Computed values

Compound & Symmetry & Case & Theory & Remark & Result & experimental value \\
\hline
cubic ordered Mg0.25Cd0.75S & P-43m & -1.6% biaxial strain in the (001) plane & HSE & - & density 4.150 g/cm³; mean distance to the nearest neighbour 2.484 Å; shortest distance from Mg to its first shell of neighbours 2.451 Å; longest distance from Mg to its first shell of neighbours 2.451 Å; strain normal to the (001) plane 2.216 % & - \\
monoclinic Ge7S2Se2Te3 & C2/m & - & r²SCAN & - & mean distance from the Ge site to its 6 nearest neighbours 2.883 Å & - \\
trigonal ZrMoC & P31m & on the lattice of TiMoC & r²SCAN & - & phonon-limited resistivity at 300 K 77 μΩ cm & - \\
TaMoS3Te & P3m1 & - & GW (G₀W₀@PBE) & - & computed band gap 0.0 eV & - \\
orthorhombic Nb5Si & Cmmm & - & HSE & - & formation energy -0.3 eV per atom & - \\
tetragonal Fr3ScF6 & I4/m & - & r²SCAN & - & electron effective mass 0.40 electron masses & - \\
cubic VPt & Pm-3m & on the lattice of VRu & PET-OMat-S (machine-learned potential) & without LO-TO splitting & highest zone-center phonon 169 cm⁻¹ & - \\
rock-salt HfN & Fm-3m & -1% biaxial strain in the (111) plane & HSE & - & density of states within about 0.2 eV of the Fermi level 0.257 states/eV per atom; mean Fermi velocity 12.43 10⁵ m/s; energy relative to the unstrained cell 2.925 meV/atom; mean in-plane stress, positive in tension -4.417 GPa & - \\
Hf2Pt3Al & R-3m & - & GGA-PBEsol & - & density of states within about 0.2 eV of the Fermi level 0.895 states/eV per atom; shear modulus (Hill average) 84.93 GPa; Young's modulus (Hill average) 224.9 GPa; elastic constant C11 406.2 GPa; elastic constant C12 133.0 GPa; elastic constant C13 113.7 GPa & - \\
monoclinic AgBS2 & P21 & - & PET-OMAD-S (machine-learned potential) & - & bulk modulus 41 GPa & - \\
monoclinic TaWIr10 & C2/m & - & r2SCAN+rVV10 & - & volume 14 Å³ per atom & - \\
monoclinic CaMnBr6 & C2 & - & rVV10 & - & formation energy -1.4 eV per atom & - \\
hexagonal Nb4TiCN4 & P-6m2 & - & GGA-PBEsol & - & bulk modulus 312 GPa & - \\
roaldite (Fe4N) & - & - & r²SCAN & - & density of states within about 0.4 eV of the Fermi level 0.663 states/eV per atom; spin polarisation near the Fermi level -74.40 %; highest zone-centre vibration of the computed cell 706.1 cm⁻¹; largest spin moment on one atom 3.093 μB & ordered moment = 2.01 μB (γ' antiperovskite, for Fe, face-centre site Fe II) \\
trigonal ordered In0.5Al0.5N & P3m1 & +1.6% uniaxial strain along [1-100] & GGA-PBEsol & - & energy relative to the unstrained cell 2.145 meV/atom; uniaxial stress, positive in tension 3.313 GPa & - \\
Mg3Zn2O5 & C2/m & +0.75% biaxial strain in the (010) plane & HSE & without LO-TO splitting & highest zone-center phonon 570 cm⁻¹ & - \\
tetragonal HfGeO4 & I41/a & - & r²SCAN & - & lowest optical phonon at the zone centre (negative if imaginary) 143.5 cm⁻¹; mean electronic relative permittivity 4.338; long-wavelength refractive index (mean over directions) 2.083; birefringence (extraordinary less ordinary index) -0.059 & - \\
tetragonal TiVGe & I4/mmm & +1% uniaxial strain along [100] & r²SCAN & - & volume 15 Å³ per atom & - \\
rhombohedral CaGa2As2O7 & R32 & - & HSE & - & formation energy -1.9 eV per atom & - \\
Hf2Al & P-62m & on the lattice of Ti2Al & PET-MAD-S 1.6 (machine-learned potential) & without LO-TO splitting & highest zone-center phonon 403 cm⁻¹ & - \\
Mg2Pb3 & R-3m & - & DFT-LDA & - & volume 26 Å³ per atom & - \\
CsCl-type TiCo & - & +3% biaxial strain in the (110) plane, other dimensions held & DFT-LDA & - & magnetic moment 0.0 μB per atom & - \\
monoclinic Au2ZnGeS3Te & Cm & - & r²SCAN & - & formation energy -0.2 eV per atom & - \\
cubic ordered Mo0.75W0.25O2 & Pm-3m & - & HISS & - & elastic Debye temperature 738.0 K & - \\